{"compound": "monoclinic Ca2BN2H", "space_group": "P21/m, #11", "method": "DD-r2SCANH", "computed band gap [eV]": 3.42}
{"compound": "rhombohedral AuLuS2", "space_group": "R-3m, #166", "method": "hybrid DFT (HSE06)", "computed band gap [eV]": 2.82}
{"compound": "Hf2O3S", "space_group": "P4/nmm", "method": "hybrid DFT (HSE06)", "computed band gap [eV]": 3.08}
{"compound": "BaAgZnAlTe4", "space_group": "I-4", "method": "hybrid DFT (HSE06)", "computed band gap [eV]": 1.03}
{"compound": "YPaO4", "space_group": "C2/m", "method": "DD-RSH-CAM with spin-orbit coupling", "computed band gap [eV]": 5.56}
{"compound": "trigonal Sn6Cu6Li11Na", "space_group": "P3m1, #156", "method": "r2SCAN+rVV10", "computed band gap [eV]": 0.00}
{"compound": "monoclinic AlGaBeGeN4", "space_group": "Pc, #7", "method": "DD-RSH-CAM with spin-orbit coupling", "computed band gap [eV]": 5.38}
{"compound": "RbSr5Cr8P8", "space_group": "Amm2", "method": "hybrid DFT (HSE06)", "computed band gap [eV]": 0.00}
{"compound": "monoclinic TiBiLiO4", "space_group": "P21/c, #14", "method": "hybrid DFT (HSE06)", "computed band gap [eV]": 3.59}
{"compound": "orthorhombic Mg3Cs2O4", "space_group": "Ibam, #72", "method": "hybrid DFT (HSE06)", "computed band gap [eV]": 4.80}
{"compound": "triclinic Zr10Lu12GeSiO42", "space_group": "P1, #1", "method": "hybrid DFT (HSE06)", "computed band gap [eV]": 5.63}
{"compound": "monoclinic TlSr7Ag8SiO32As7", "space_group": "Cm, #8", "method": "r2SCANh", "computed band gap [eV]": 2.29}
{"compound": "rhombohedral Sr3Ba6Na4Rb2Te12", "space_group": "R3, #146", "method": "G0W0 with spin-orbit coupling", "computed band gap [eV]": 3.59}
{"compound": "cubic spinel V2GaO4", "method": "DFT (r2SCAN)", "computed band gap [eV]": 0.00}
{"compound": "rhombohedral GaMn2C", "space_group": "R-3m, #166", "method": "DFT (r2SCAN)", "computed band gap [eV]": 0.00}
{"compound": "tetragonal ThCaGeTe", "space_group": "P4/mmm, #123", "method": "hybrid DFT (HSE06)", "computed band gap [eV]": 0.00}